DFT results

Cu(P(CH3)3)Cp adsorbed on Al-terminated θ-CuAl2(001) precovered with 16.4 H per nm², 1.83 nm² surface supercell by rev-vdW-DF2 (remark: may include a further rebuilding of the surface) => d(Cu_ads–Al_surf), shortest 2.42 angstrom, d(C_ads–Al_surf), shortest 2.06 angstrom, intra-adsorbate Cu–P bond length 2.30 angstrom, max. C-P bond length (adsorbate) 1.84 angstrom, max. Cu-C bond length (adsorbate) 2.33 angstrom, largest C-C bond length inside the adsorbate 1.49 angstrom